First-principles data

formula & space group & case & method & remark & result \\
\hline
TaCl5 on clean RuAl(110) & - & coverage 1.00 per nm², reacted: split into TaCl4 (on Al and Ru) and Cl (on Al and Ru), 1 Ta-Cl bond opened & rev-vdW-DF2 & the same calculation in r2SCAN+rVV10 missed its lab check; other products may be lower & energy change on reactive adsorption of the gas-phase molecule (negative if exothermic) -3.74 eV \\
gas-phase dissociative ionization e⁻ + In(MeCp) → In⁺ + MeCp + 2 e⁻ & - & - & r2SCAN-D4//ωB97X-D3(BJ) & not checked against measurements & 0 K thermochemical limit for the reaction 8.89 eV \\
pristine Mo(110) & - & reaction Mo(PhEt)2 → C16H19Mo* + H* (by C-H scission; Mo(PhEt)2 = bis(ethylbenzene)molybdenum) at a full inhibitor layer of aniline (bound by aniline → C6H6N* + ½ H2; 2.6 per nm²), cell footprint 1.54 nm² & optB88-vdW//r2SCAN+rVV10 & not checked against measurements; a spectator ligand has slipped on or left its metal; an unconfirmed saddle; the inhibitors move aside, over an unknown barrier & activation barrier relative to the adsorbed state 2.52 eV \\
Hf3Nb2Ga3 & P6_3/mcm & geometry optimized at the r²SCAN level & r2SCAN+SOC + Boltzmann transport with a constant mean free path & the same calculation in r2SCAN missed its lab check & 1/(e·abs(mean R_H)) at 295 K 0.808 ×10²² cm⁻³; Hall mobility μ_H at 295 K per nanometer of mean free path 2.45 cm² V⁻¹ s⁻¹ \\
reaction Ru(acac)2(CO)* → Ru(acac)2* + CO* on Ru(0001) & - & acac: acetylacetonate & harmonic transition-state theory on r2SCAN+rVV10//rev-vdW-DF2 & the same calculation in rev-vdW-DF2 missed its lab check on barriers & log10 k_fwd (s⁻¹) at 200 °C 6.6; log10 k_fwd (s⁻¹) at 300 °C 7.8; log10 k_fwd (s⁻¹) at 400 °C 8.6; 300 °C reverse rate constant per site at unit coverages, log10(k/s⁻¹) 8.2 \\
non-crystalline In-Ga oxide of metal composition In:Ga = 2:1 & - & O atom (bonded to 1 In and 3 Ga at 1.95 to 2.27 Å), defect-free, melt-quenched sample 2 & r2SCAN with semicore states & such values missed their lab check; a learned potential made the glass & C_Q(¹⁷O) -2.46 MHz \\
low-density amorphous InGaZnO4 (4.75 g/cm³) & - & O atom (bonded to 2 In and 2 Zn; 2.70 Å from the defect) at an O vacancy holding one H (charge +1; as H on metal; the missing O was bonded to 2 In, 1 Ga and 1 Zn; nearest metals Zn at 2.1 Å, Ga at 2.2 Å, In at 2.6 Å, In at 2.7 Å and Ga at 3.3 Å) & r²SCAN & not checked against measurements; a learned potential made the glass; without the cell's charged background, about 0.2 eV higher per unit of positive charge; with the core hole its sign may differ & O 1s binding energy shift in the initial-state approximation, relative to the O mean in the pristine film 0.07 eV; O 1s BE shift (initial state only, same atom, defective minus pristine) 0.59 eV \\
single Na atom on suspended single-layer 1H-MoS2 with one V_S in the top face & - & - & RPBE on r2SCAN+rVV10 geometries & the same calculation in r2SCAN+rVV10 missed its lab check & binding energy at the most stable site, relative to the free atom (positive = bound) 1.96 eV; transition-state energy relative to the isolated atom, for passage through the sheet 5.73 eV; energy at the most stable site relative to an adatom on the pristine sheet -1.09 eV; transition-state energy of through-layer migration, adatom on the pristine layer as reference 6.60 eV \\
formation of HCl* and OH* from H2O* and Cl* on the Si-terminated (011) facet of IrSi (unit cell with b < a < c) & - & - & harmonic transition-state theory on optB88-vdW//rev-vdW-DF2 & the same calculation in rev-vdW-DF2 missed its lab check on barriers; only an estimate, as no saddle converged & log10 of the site-normalized forward rate constant in s⁻¹ at unit coverages, 200 °C 9.7; log10 of the site-normalized forward rate constant in s⁻¹ at unit coverages, 300 °C 10.3; log10 of the site-normalized forward rate constant in s⁻¹ at unit coverages, 400 °C 10.7; 300 °C reverse rate constant per site at unit coverages, log10(k/s⁻¹) 12.1 \\
cleavage of the Si–Ge bond by aqueous F⁻ in the Si(GeH3)3-GeH3 cluster model of SiGe & - & explicit solvation by 3 further H2O, 1 mol dm⁻³ etchant, by an associative mechanism & r2SCAN-D4/SMD//B3LYP-D4 & this method missed its lab check; no saddle was found, so a constrained structure stands in for it & G_rel(TS2) at 25 °C (Si–Ge bond rupture, isolated reactants = 0) 101.1 kJ mol⁻¹ \\
non-crystalline Ga-Zn oxide of metal composition Ga:Zn = 2:1 & - & Ga atom (with a share of the trapped electrons; neighbours O at 1.88, 1.92 and 1.93 Å; nearest metal Zn at 2.35 Å; 3.33 Å from the defect) at interstitial H (charge -1; as a hydroxyl; nearest metals Ga at 2.4 Å, Zn at 2.4 Å, Ga at 2.7 Å, Ga at 2.9 Å and Ga at 2.9 Å) & r²SCAN & not checked against measurements; a learned potential made the glass; metals trap two of the electrons, and in HSE06 such forms are almost never as stable as charge +1; includes a lasting rearrangement of the glass; without the cell's charged background, about 0.2 eV higher per unit of positive charge; with the core hole its sign may differ & Ga 1s binding energy shift in the initial-state approximation, relative to the Ga mean in the pristine film -0.34 eV; Ga 1s BE shift (initial state only, same atom, defective minus pristine) -0.55 eV \\
amorphous Si3N4 film surface with NH2 and NH site densities of 4.3 and 4.3 nm⁻², respectively & - & dimethylbis(methylcyclopentadienyl)hafnium adsorbed on a full inhibitor layer of acetylacetone (enol) (bound by Hacac + NH2* → C5H7O2* + NH3; 3.4 per nm²), less one molecule per cell,, cell footprint 1.16 nm² & r2SCAN+rVV10 & one patch of a glass that a learned potential made; the slab has a lower form & minimum H(molecule)–O(inhibitor) distance 2.41 Å; vertical position of the precursor's Hf atom relative to the topmost non-hydrogen atom of the unperturbed layer, positive above 1.8 Å; net molecular charge in the adsorbed state (Bader partitioning) 0.02 e \\
F-covered Si(100)-p(2×1) with all dimers doubly occupied (one F per dimer Si) & - & surface Si atom (bonded to F and 2 Si, and to O of the adsorbate; 1.4 Å below the adsorbate-free surface's top heavy atom; Si-F 1.61 Å, Si-Si 2.36 Å, Si-adsorbate O 1.61 Å) beside reacted H2O2 (split into 2 × OH (on Si)), coverage = 0.85/nm2 & r2SCAN ΔSCF on r2SCAN+rVV10 geometries & other products may be lower & Si 2p3/2 XPS peak position on a binding-energy scale zeroed at the adsorbate-free surface's vacuum level and calibrated with one measured line 107.32 eV; ΔBE(Si 2p3/2) vs. the substrate peak 1.78 eV; ΔBE_initial(Si 2p3/2) vs. substrate peak 0.85 eV; final-state contribution to the Si 2p3/2 core-level shift relative to the substrate peak 0.93 eV \\
the gas-phase ion-pair formation e⁻ + ZrF(OH) → Zr(OH)⁺ + F⁻ + e⁻ & - & - & PBE0-D3(BJ)//ωB97X-D3(BJ) & not checked against measurements; a ground state's spin is unsure & 0 K thermochemical limit for the reaction 9.51 eV \\
the reaction cyclo[CH2CH2CH2CHCHCH]* → chd* + H* on Si-terminated C49-TiSi2(021) (axes a < c < b) & - & chd: 1,3-cyclohexadiene & harmonic transition-state theory on RPBE//rev-vdW-DF2 & - & 300 °C reverse rate constant per site at unit coverages, log10(k/s⁻¹) 6.6 \\
HfCl4 on hydroxyl-covered β-Ga2O3(010), terminal OH density 5.8 nm⁻², bridging OH density 5.8 nm⁻² & - & coverage 0.73 × 10¹⁴ cm⁻², molecular state & HSE06-D3//r2SCAN+rVV10 & not checked against measurements & adsorption energy (negative if bound) -2.64 eV \\